Computed values

Formula, Symmetry, Method, Remark, Formation energy from the elements [eV per atom], expt.
hexagonal CaYPd4Mg2, "P-6m2, no. 187", DFT-HSE06, doubtful: it includes the strain energy of another functional's geometry, -0.86, -
monoclinic Tl2PdHgCl6, "C2/m, no. 12", DFT (LDA), doubtful: it includes the strain energy of another functional's geometry, -0.84, -
tetragonal Hf3NbCN3, "I4mm, no. 107", TPSS, doubtful: it includes the strain energy of another functional's geometry, -1.51, -
rhombohedral Pd5In, "R32, no. 155", DFT-HSE06, -, -0.44, -
trigonal Ba2SCl2, "P-3m1, no. 164", rVV10, -, -2.58, -
rhombohedral LuCuOS, "R-3m, no. 166", DFT-r2SCAN, -, -2.23, -
Sr2Co2GaGe, P4mm, DFT-PBEsol, -, -0.33, -
hexagonal Ta2WNbP4, "P-6m2, no. 187", DFT-PBEsol, -, -0.92, -
W7Ir, C2/m, DFT-r2SCAN, -, 0.07, -
tetragonal Cd2GeSiP4, "I-4, no. 82", WC, doubtful: it includes the strain energy of another functional's geometry, -0.15, -
Mg3Hf3NiPd5, Cmm2, SOGGA, -, -0.62, -
monoclinic Sn2Mn2S3Te, "Pm, no. 6", DFT-r2SCAN, -, -0.61, -
trigonal Sr2MgSe3, "P-3m1, no. 164", PET-OMat-S (machine-learned potential), -, -1.74, -
β-Ca3N2, -, MACE-MPA-0+D3(BJ) (machine-learned potential), -, -0.95, Ca3N2 (Ia-3): formation enthalpy -439.6 kJ/mol (298 K)
tetragonal SrNi2Si2N, "I4/mmm, no. 139", DFT-PBEsol, -, -0.84, -
rhombohedral ZnIn2SiO6, "R-3, no. 148", vdW-DF, doubtful: it includes the strain energy of another functional's geometry, -1.76, -
In2GaAs2Sb, Cm, DFT-r2SCAN, -, -0.32, -
monoclinic Ga5P3As2, "Cm, no. 8", DFT-PBEsol, -, -0.37, -
cubic LaScAl2, "Fm-3m, no. 225", DFT-r2SCAN, -, -0.38, -
CaCuSi3, I4mm, DFT-PBEsol, -, -0.34, -
PdPtAgGa, I4/mmm, vdW-DF3-opt2, -, -0.42, -
hexagonal AlNi2Cu3, "P6/mmm, no. 191", WC, doubtful: it includes the strain energy of another functional's geometry, 0.00, -
monoclinic Ge2STeSe2, "Cm, no. 8", DFT (LDA), doubtful: it includes the strain energy of another functional's geometry, -0.09, -
AlWCN, P3m1, DFT-PBEsol, -, -0.25, -